Simulation summary

## β-gallium oxide in C2/m, defect pair of the Li interstitial and a Li-on-Ga substitution (Liᵢ–Li(Ga)), net charge 0, electron spin 1/2, host Ga site with 4 bonds to O averaging 1.84 Å, symmetry close to C1
DD-PBE0 on HSE06 geometries results
remark: a lower, rearranged state exists
summed spin population Σρ(Ga): -0.02 electrons
summed spin population Σρ(Li): 0.00 electrons
summed spin population Σρ(O): 1.02 electrons

## wurtzite gallium nitride in P6₃mc, defect pair of a Zn-on-Ga substitution and a Zn-on-Ga substitution (Zn(Ga)–Zn(Ga)), 0 charge state, spin-1, near-Cs symmetry
DD-PBE0 on HSE06 geometries results
remark: probably depends on the cell's size
summed spin population Σρ(Ga): -0.06 electrons
summed spin population Σρ(N): 1.97 electrons
summed spin population Σρ(Zn): 0.09 electrons